RhK6F12 (P-1, #2)
functional: r2SCAN
avg. Bader charge (K): 0.90 e
avg. Bader charge (Rh): 2.01 e
avg. Bader charge (F): -0.62 e

In2KCsI8 (R-3, #148)
functional: r2SCAN+rVV10
energy separation between the two highest valence bands: 0.00 eV

RuCuF6 (P-1, #2)
functional: r2SCAN
C44: 30.2 GPa
C55: 46.3 GPa
C66: 28.8 GPa
C14: -17.4 GPa
C15: 0.4 GPa
C16: -4.1 GPa

AuAg2Ba3 (Cmmm, #65)
functional: r2SCAN
average Bader volume of Ba: 29.2 Å^3
average Bader volume of Ag: 36.8 Å^3
average Bader volume of Au: 38.0 Å^3

GaTl2NaF6 (Fm-3m, #225)
functional: r2SCAN
number of electrons in occupied 6s states per Tl atom: 1.8
occupied Tl 6s band center relative to the valence band maximum: -1.63 eV
number of electrons in occupied 6p states per Tl atom: 0.4
occupied Tl 6p band center relative to the valence band maximum: -2.93 eV
number of electrons in occupied 4s states per Ga atom: 0.4
occupied Ga 4s band center relative to the valence band maximum: -5.91 eV

AgGdBaSe3 (Cmcm, #63)
functional: r2SCAN+rVV10
Ag–Se nearest-neighbor distance: 2.61 angstrom
Gd–Se nearest-neighbor distance: 2.91 angstrom
Ba–Se nearest-neighbor distance: 3.22 angstrom

YAg2Zn4 (I4/mmm)
functional: r2SCAN
magnitude of C_Q(Zn): 6.35 MHz
highest Zn NQR frequency: 1.73 MHz

SnSb2F8 (C2/m)
functional: r2SCAN+rVV10
heat of formation: -2.38 eV per atom

NaCl-type thorium monoselenide
functional: r2SCAN+rVV10
average interband ε₂ between 800 and 2500 nm: 29

BaLaRu2Ge2 (P4mm), 99Ru Mössbauer spectrum
functional: r2SCAN
Ru Mössbauer shift δ (w.r.t. Ru metal): -0.41 mm/s
Ru Mössbauer quadrupole coupling constant e²qQ: 0.47 mm/s
zz component of the Ru electric-field-gradient tensor in its principal axis system: 6.01 ×10²¹ V/m²
electric field gradient asymmetry η at the ruthenium nucleus: 0.30

MgTl2O4 (Imma, #74)
functional: r2SCAN
avg. Bader charge (Tl): 1.55 e
avg. Bader charge (Mg): 1.76 e
avg. Bader charge (O): -1.21 e

SnTiMn2 (Fm-3m, #225)
functional: r2SCAN
number of electrons in occupied 5p states per Sn atom: 3.5
mean energy of the filled tin 5p states measured from the Fermi level: -3.58 eV

Mn2K2Br7 (P-1, #2)
functional: r2SCAN+U+rVV10
zz component of the K electric-field-gradient tensor in its principal axis system: 1.46 ×10²¹ V/m²
electric field gradient asymmetry η at the potassium nucleus: 0.98
magnitude of C_Q(K): 2.14 MHz
highest K NQR frequency: 1.23 MHz
zz component of the Mn electric-field-gradient tensor in its principal axis system: -4.59 ×10²¹ V/m²
electric field gradient asymmetry η at the manganese nucleus: 0.97

Zn3AsAt3 (Pm, #6)
functional: r2SCAN+rVV10
electron effective mass: 0.12 m_e

Fr2MnPo2 (Ibam)
functional: r2SCAN+rVV10
net magnetization: 0.00 μ_B/atom

ThTeS (Pnma, #62)
functional: r2SCAN+rVV10
zz component of the S electric-field-gradient tensor in its principal axis system: 1.78 ×10²¹ V/m²
electric field gradient asymmetry η at the sulfur nucleus: 0.00
magnitude of C_Q(S): 2.99 MHz
highest S NQR frequency: 1.50 MHz

C18H12N6 (P-1, #2)
functional: r2SCAN+rVV10
number of electrons in occupied 2p states per C atom: 2.7
occupied C 2p band center relative to the valence band maximum: -4.63 eV
number of electrons in occupied 1s states per H atom: 0.7
occupied H 1s band center relative to the valence band maximum: -5.51 eV
number of electrons in occupied 2p states per N atom: 3.6
occupied N 2p band center relative to the valence band maximum: -3.06 eV

NaZnHf2F11 (C2/m)
functional: r2SCAN
mass density: 5.17 g/cc

InNb4Ti (Cmmm, #65)
functional: r2SCAN
zz component of the Ti electric-field-gradient tensor in its principal axis system: 2.79 ×10²¹ V/m²
electric field gradient asymmetry η at the titanium nucleus: 0.48
magnitude of C_Q(Ti): 16.7 MHz
highest Ti NQR frequency: 3.48 MHz
zz component of the In electric-field-gradient tensor in its principal axis system: 6.91 ×10²¹ V/m²
electric field gradient asymmetry η at the indium nucleus: 0.19

Al2MgLa8 (Immm, #71)
functional: r2SCAN
spectral width of the hyperbolic regime: 0.00 eV
average interband ε₂ between 800 and 2500 nm: 54

C13H9ClN4OS (P-1, #2)
functional: r2SCAN+rVV10 shifted to the HSE06 gap
direct optical absorption onset E_onset at 1 μm⁻¹: 3.79 eV
calculated absorption onset energy minus bandgap: 0.29 eV
direct optical absorption onset E_onset at 10 μm⁻¹: 3.82 eV
α_dir(589 nm): 0.00 per μm
η_max of an ideal 0.5 μm thick solar cell (direct transitions only): 0.6 %

Rb3CuNi2F9 (C2/m)
functional: r2SCAN+U shifted to the HSE06 gap
static refractive index n(0): 1.53
electronic contribution to the dielectric constant: 2.33
n at 589 nm: 1.54
long-wavelength birefringence: 0.034
Δn(589 nm): 0.038
V_d: 66

NpCoF6 (C2/m, #12)
functional: r2SCAN+U
Co–F nearest-neighbor distance: 2.03 angstrom
Np–F nearest-neighbor distance: 2.17 angstrom

Y3ZnGa3Sn2 (P-62m)
functional: r2SCAN
reflectivity at 450 nm: 60 %
reflectivity at 550 nm: 57 %
reflectivity at 633 nm: 58 %
reflectivity at 650 nm: 58 %

Pt9TaMg2 (P4/mmm, #123)
functional: r2SCAN
real part of the dielectric constant at a wavelength of 633 nm: 12
imaginary part of the dielectric function at 633 nm: 42

Sn2GaAu4Sb (P2/m, #10)
functional: r2SCAN
remark: elastically unstable
C44: 36.8 GPa
C55: 30.4 GPa
C66: 13.0 GPa
C15: -24.2 GPa
C25: 21.9 GPa
C35: -1.0 GPa

YGd5N6 (C2/m, #12)
functional: HSE06
calculated smallest direct band-gap energy E_g,dir: 0.62 eV

RuZrI6 (P31m, #157)
functional: HSE06
calculated smallest direct band-gap energy E_g,dir: 2.42 eV
calculated E_gap with SO coupling: 2.21 eV
calculated minimum direct band gap with spin-orbit coupling: 2.36 eV

CuRhZr2 (P21/m, #11)
functional: r2SCAN
CIELAB lightness L*: 77
CIE 1976 a* coordinate: 1
b*: 4
metric chroma C*_ab: 5

Np2OCl8 (Immm, #71)
functional: r2SCAN+rVV10
heat of formation: -1.99 eV per atom

SbO2H5Cl6 (C2/c, #15)
functional: r2SCAN+rVV10
average Bader volume of Sb: 12.2 Å^3
average Bader volume of O: 18.0 Å^3
average Bader volume of H: 1.9 Å^3
average Bader volume of Cl: 30.4 Å^3

CH4Co2O7P2 (C2/c, #15)
functional: r2SCAN+rVV10
density-of-states mass of conduction electrons: 15 m_e
effective density of states in the conduction band at 300 K: 1.5e+21 per cm³
ΔE to next CB (same spin): 0.00 eV
valence band DOS mass: 21 m_e
N_v at 300 K: 2.5e+21 per cm³
separation of the two highest valence bands in the VBM spin channel: 0.00 eV